Computed values

orthorhombic ordered CaAl₀.₅Ga₃.₅ [C222] | optB88-vdW (remark: doubtful: it includes the strain energy of another functional's geometry) | energy of mixing from CaAl4 and CaGa4 in the I4/mmm structure -10.13 meV/atom